[PBEsol ΔSCF on r²SCAN+rVV10 geometries] surface of dried amorphous SiO2, with exposed Si atoms under strain and 1.4 free OH per square nanometre, C atom (in CO2; bonded to 2 O, and to O of the surface) of reacted CO2 (inserted into a surface Si-O bond), 0.69 nm⁻² coverage (remark: its lab check passed, but had no case like this; one small patch, and a learned potential made the glass; the surface is metastable, as it has a lower form; other products may be lower; less sure, as electrons probably drifted into a level that the hole pulls down): C 1s BE (vs. E_vac of the adsorbate-free surface, one-point calibration to experiment) = 296.16 eV